DFT results

| Crystal | Space group | System | Method | Remark | Result |
|---|---|---|---|---|---|
| loss of one H atom from adsorbed CH3NH to the surface, forming CH2NH* and H*, on Al-terminated RuAl(100) | - | - | harmonic transition-state theory on rev-vdW-DF2 | this method missed its lab check on barriers | log10 of the forward rate coefficient in s⁻¹ at 200 °C 0.3; log10 of the forward rate coefficient in s⁻¹ at 300 °C 2.6; log10 of the forward rate coefficient in s⁻¹ at 400 °C 4.1; base-10 logarithm of the per-site reverse rate constant in s⁻¹ at 300 °C and unit coverages 7.1 |
| isolated neutral Li–Rh diatomic system | - | lowest electronic state found, spin-unrestricted | scalar-relativistic MP2 | unlike r2SCAN's | number of spin-up minus spin-down electrons with the atoms 1.5 Å apart 0.00; number of spin-up minus spin-down electrons with the atoms 1.6 Å apart 0.00 |
| clean Ge(001)-2×1 | - | reaction PH3(g) → PH2* + H* (dissociative adsorption; PH2 goes to the Ga atom and H to the Ge atom) at the two atoms of one dimer (bare Ge and bare Ga), 2.56 nm² cell | transition-state theory on HSE06-D3(BJ)//r²SCAN+rVV10 | r2SCAN+rVV10 missed its lab check on barriers | log10 of the reaction rate per free site in s⁻¹ from the gas at 1 Torr and 300 °C 0.8; log10 of the reaction rate per free site in s⁻¹ from the gas at 1 Torr and 400 °C 1.0; log10 of the reaction rate per free site in s⁻¹ from the gas at 1 Torr and 500 °C 1.3 |
| a-Al2O3 (7.2 OH/nm²) | - | reaction MoCl5 → MoCl4* + Cl* at a full inhibitor layer of hexanethiol (bound by HexSH + OH* → C6H13S* + H2O; 4.5 per nm²), less one molecule per cell,, 1.11 nm² cell | r²SCAN+rVV10 | not checked against measurements; in the adsorbed product the ligand only bridges to the surface; one patch of a glass that a learned potential made; the slab has a lower form | final-state energy with products adsorbed, relative to reactants at infinite separation -0.32 eV |
| reaction Ti(CH3CH(CH3)O)* → Ti(CH3C(CH3)O)* + H* on Al-terminated γ-TiAl(110) | - | - | optB88-vdW//rev-vdW-DF2 | the same calculation in rev-vdW-DF2 missed its lab check; the barrier may be too low, as DFT didn't follow the whole path | energy barrier for the surface reaction from the adsorbed initial state 0.85 eV |
| reaction Ni(CH2CHCH2)(Cp)* → Ni(CH2CHCH)(Cp)* + H* on Ni/Si-terminated NiSi(111) precovered with 2.6 Si per nm² | - | 1.16 nm² cell | optB88-vdW//rev-vdW-DF2 | the same calculation in rev-vdW-DF2 missed its lab check on clean surfaces' barriers; the clean surface was searched harder than the layer; it binds differently on the clean surface | transition-state destabilization relative to the clean surface, both energies referenced to the gas (positive = less stable) -0.13 eV |
| amorphous WO3 with 4.1 × 10¹⁴ OH/cm² (model of W native oxide) | - | reaction O-H* + MoCl5 → O-MoCl4* + HCl, 1.46 nm² cell | r²SCAN+rVV10 | one patch of a glass that a learned potential made | H–Cl separation at the saddle point for the bond that forms 1.30 angstrom; Mo–O separation at the saddle point for the bond that forms 1.98 angstrom; dTS(O–H) of the bond cleaved in the reaction 2.55 angstrom; dTS(Mo–Cl) of the bond cleaved in the reaction 3.50 angstrom; lower bound on the saddle-point imaginary frequency 33 cm-1; zero-point correction to the TS energy referenced to the separated reactants -0.05 eV |
| gaseous Ti(C9H13)(C5H5)Cl2 (C9H13 has SMILES CCCCc1ccc[cH-]1) | - | from the crystal with space group Pna21, 4 formula units per primitive cell, hypothetical packing copied from the Zr analogue | rev-vdW-DF2 | - | dipole moment 4.33 D; mean Ti-Cl bond length 2.331 angstrom; mean Ti-C bond length 2.406 angstrom |
| gas-phase reaction SnEt3 → SnEt2 + Et | - | - | a collision-limit estimate on r²SCAN-D4//PBE0-D3(BJ) | not checked against measurements | upper-bound log10 k(p→∞) at 200 °C, with k in s⁻¹ 3.3; upper-bound log10 k(p→∞) at 300 °C, with k in s⁻¹ 6.2; upper-bound log10 k(p→∞) at 400 °C, with k in s⁻¹ 8.1 |
| Co(0001) (clean surface) | - | reaction [C2H3O2]* + MoCl5 → Cl* + [C2H3O2]MoCl4* at a full inhibitor layer of acetic acid (bound by AcOH → C2H3O2* + ½ H2; 6.8 per nm²), less one molecule per cell,, 1.47 nm² cell, gas at 10 Pa | transition-state theory on r²SCAN+rVV10 | not checked against measurements; from a constrained structure, not a true saddle; the adsorbed precursor is ionized, so this holds only at about one per cell; the rate leaves out the wait in a deeper state, so may be far too fast; the top may be a constrained point on the way into the layer; with estimated vibrations | log10 of the first-order pre-exponential factor for reaction of the adsorbed species in s⁻¹ at 400 °C 12.2; log10 k_fwd (k_fwd in s⁻¹, adsorbed reactant) at 400 °C 9.9 |
| monoclinic Ga2O3 | - | tungsten-on-gallium substitution, on the Ga site with 6 O neighbours at a mean 2.00 Å, net spin 0 μB at charge +3 and 1 μB at charge +2 | DFT-HSE06 | the host also self-traps holes; such values missed their lab check | 0 K emission peak width (FWHM) for capture of a VBM hole by the +2 charge state 0.54 eV |
| AuAl2 | No. 225 | O bound to the Al vacancy, O next to 3 Al, one Au atom moved from its own site to a site of Al | DFT-r2SCAN | - | minimum O-Al distance 1.81 angstrom; distance from O to the nearest ideal Au lattice site (vacant) 1.38 angstrom |
| H at a subsurface interstitial site of Ru(0001) | - | 1.7 H atoms/nm², most stable site up to 2.15 Å deep | RPBE on rescaled rev-vdW-DF2 geometries | the same calculation in rev-vdW-DF2 missed its lab check on pure metals | hydrogen absorption energy E_abs referenced to gas-phase 1/2 H2 (negative values are exothermic) 0.54 eV; E_rel with respect to H_ads 1.01 eV |
| PtIn2 | Fm-3m | - | RPBE | not checked against measurements | ρ₀λ product (constant mean free path approximation) 9.94 ×10⁻¹⁶ Ω m² |
| rutile cell of 16 TiO2 formula units with 2 Ti replaced with Sc and 1 O atom removed | - | lowest arrangement found, stress-free, space group P1, the ideal rutile cell's axes a ≤ b, single domain at 0 K and fixed strain | DFT (LDA) | the same calculation in r2SCAN+rVV10 missed its lab check; the rutile cell can't hold a distortion that may lower it; the cell is polar, so this may be a frozen ferroelectric's response; undoped rutile TiO2 comes out much too soft | εr along c between E = −1 and +1 MV/cm 217; induced dipole moment per unit volume at 1 MV/cm along +c or −c, whichever is dielectrically stiffer 17.40 μC/cm²; electrostatic energy density stored under a c-axis field of 1 MV/cm in the stiffer sense 6.46 J/cm³; electric polarisation induced by a 1 MV/cm field in the more polarisable sense of the c axis 20.84 μC/cm²; U_stored (E = 1 MV/cm, E ∥ c, softer polarity) 7.41 J/cm³ |
| indium gallium oxide (amorphous, 3 In per 1 Ga) | - | O atom (bonded to 3 In and 1 Ga at 1.84 to 2.28 Å), defect-free, quenched sample 3 | HSE06 on r²SCAN geometries | such values missed their lab check; a learned potential made the glass | C_Q (e²qQ/h) of ¹⁷O -3.07 MHz |
| vapor-phase conversion of RuCl4 into RuH2Cl4 via H2 oxidative addition | - | - | ωB97M-V//ωB97X-D3(BJ) | this method missed its lab check on transition metals' reaction enthalpies; a ground state's spin is unsure; a structure keeps a stray imaginary mode; spin-contaminated; a species has a lower, rearranged form; the bond is only partly broken in the product | ΔH_rxn at 298 K 108.1 kJ/mol; ΔrG(100 °C, 1 bar) 148.2 kJ/mol; ΔrG(200 °C, 1 bar) 158.7 kJ/mol; ΔrG(300 °C, 1 bar) 169.0 kJ/mol; ΔrG(400 °C, 1 bar) 179.2 kJ/mol |
| H/Si(001)-(2×1) | - | reaction SiCl2(g) + H* → SiHCl2* (insertion in a surface bond) at a surface Si atom, 2.36 nm² cell | transition-state theory on HSE06-D3(BJ)//r²SCAN+rVV10 | not checked against measurements | log10 of the reaction rate per free site in s⁻¹ from the gas at 1 Torr and 400 °C 2.4; log10 of the reaction rate per free site in s⁻¹ from the gas at 1 Torr and 600 °C 2.3; log10 of the reaction rate per free site in s⁻¹ from the gas at 1 Torr and 800 °C 2.2; log10 of the reaction rate per free site in s⁻¹ from the gas at 1 Torr and 1000 °C 2.2; lg(k/s⁻¹), adsorbed state → TS, at 400 °C 7.0; lg(k/s⁻¹), adsorbed state → TS, at 600 °C 8.2 |
| Si substitutional at the Ga site of freestanding single-layer GaS | - | - | rev-vdW-DF2 | - | favored charge state with the Fermi energy at the gap centre 1 e |
| CuCl adsorbed on Al-terminated θ-CuAl2(001) | - | - | RPBE//rev-vdW-DF2 | the same calculation in rev-vdW-DF2 missed its lab check; some starts fell apart, so it may be short-lived | adsorption energy ΔE_ads (exothermic negative) -2.73 eV; energy of formation from Cu(s), HCl(g) and H2(g) -1.10 eV |
| the gas-phase reaction Sr(acac)2 → Sr(acac) + acac | - | acac: acetylacetonato | ωB97M(2)//PBE0-D3(BJ) | not checked against measurements | ΔH_diss(298 K) of the bond 484.1 kJ/mol |
| HfSiO4 | No. 141 | nitrogen-on-oxygen substitution, charge -1, atom: Si with 1 N at 1.64 Å and 3 O at 1.64 to 1.65 Å, 1.6 Å from the defect | DFT-r2SCAN | - | Si Bader charge q (ground state) 3.14 e; shift in the QTAIM atomic charge of Si from its value in the defect-free crystal -0.05 e |
| isolated neutral F–Cd diatomic system | - | lowest electronic state found, relative to the separate atoms | scalar-relativistic MP2 | not checked against measurements | interaction energy ΔE_int at 0.2 Å 8076.3 eV; interaction energy ΔE_int at 0.25 Å 4978.4 eV; interaction energy ΔE_int at 0.3 Å 3253.6 eV; interaction energy ΔE_int at 0.35 Å 2246.1 eV; interaction energy ΔE_int at 0.4 Å 1616.6 eV; interaction energy ΔE_int at 0.45 Å 1182.0 eV |
| a-SiO2 (4.1 OH/nm²) | - | reaction O-H* + MoO2Cl2 → O-MoO2Cl* + HCl at a full inhibitor layer of pyridine (bound by pyridine → pyridine*; 2.1 per nm²), 1.45 nm² cell | ωB97M-V//r²SCAN+rVV10 | not checked against measurements; one patch of a glass that a learned potential made; the slab has a lower form | TS energy relative to separated reactants -0.06 eV; Ea from the adsorbed state 1.10 eV; final-state energy with products adsorbed, relative to reactants at infinite separation -0.14 eV; ΔE, separated reactants → separated products -0.16 eV |
| MgO | Fm-3m | F on O's site next to a vacancy of Mg, charge -1, atom: Mg with 5 O at 2.02 to 2.14 Å and 1 F at 2.18 Å, 2.2 Å from the defect | DFT-r2SCAN | - | Mg Bader charge q (ground state) 1.67 e; shift in the QTAIM atomic charge of Mg from its value in the defect-free crystal 0.00 e |
| bare Rh(111) slab | - | intact adsorbed NF3, coverage 1.01 per nm² | r²SCAN on r²SCAN+rVV10 geometries | at best metastable, as a reacted form is lower | electron work function (EWF) with adsorbate 5.07 eV |
| gas-phase ion-pair formation e⁻ + Nb(NtBu)F3 → NbF3⁻ + NtBu⁺ (rearranged) + e⁻ | - | - | r²SCAN-D4//ωB97X-D3(BJ) | not checked against measurements; a ground state's spin is unsure | thermodynamic threshold (T = 0 K) 10.61 eV |
| entrance-channel complex of the gas-phase MoO2Br2 + CH3OH → MoO(CH3O)(OH)Br2 addition | - | singlet | ωB97X-D3(BJ) | - | entropy change from the isolated reactants at 298 K and 1 bar -151.9 J/(mol K); sum of Hirshfeld charges on the atoms of the first reactant -0.14 e |
| gas-phase DEA channel B(OH)2 + e⁻ → B(OH) + OH⁻ | - | - | CCSD(T)//ωB97X-D3(BJ) | not checked against measurements | thermodynamic threshold (T = 0 K) 2.31 eV |
| loss of one Cl atom from adsorbed SiCl3 to the surface, forming SiCl2* and Cl*, on Si-terminated CoSi2(111) | - | - | harmonic transition-state theory on rev-vdW-DF2 | this method missed its lab check on barriers | log10 of the forward rate coefficient in s⁻¹ at 200 °C 9.0; log10 of the forward rate coefficient in s⁻¹ at 300 °C 9.6; log10 of the forward rate coefficient in s⁻¹ at 400 °C 10.1; base-10 logarithm of the per-site reverse rate constant in s⁻¹ at 300 °C and unit coverages 10.2 |
| gaseous HfO2 | - | name: hafnium dioxide | ωB97M-V//ωB97X-D3(BJ) | not checked against measurements | ionization energy without geometry relaxation 9.19 eV; EA_v 2.03 eV; electron affinity (adiabatic) 2.07 eV; anion VDE 2.19 eV |
| wurtzite-type GaN with scandium substituted on 29.2% of the cation sites | - | stress-free, one quasi-random Ga34Sc14N48 cell | r²SCAN+rVV10 | this method missed its lab check | ε∞ perpendicular to c 5.71; optical dielectric constant along the c-axis 5.86 |